First-principles data

crystal & space group & case & functional & result \\
\hline
Nb3LiCl8 & No. 64 & - & DD-r2SCANH with spin-orbit coupling & difference between the lowest direct and fundamental band gaps (E_dir − Eg) in DD-r2SCANH 0.00 eV \\
HgPdPr4 & No. 216 & - & r2SCAN+rVV10 & elongation of the equilibrium crystal shape 1; particle flatness (Wulff model) 1; mean specific surface energy of the Wulff polyhedron 1.14 J m-2; formation energy ΔEf for a 5 nm crystallite -0.225 eV per atom; sphericity of the equilibrium crystal shape 0.99; {100} Wulff area fraction 2.1 % \\
Pt2InSn & P63/mmc & (11-20) surface & r2SCAN & work function 4.62 eV \\
Ag9Cu11 & No. 8 & - & r2SCAN & ΔEf 0.10 eV per atom \\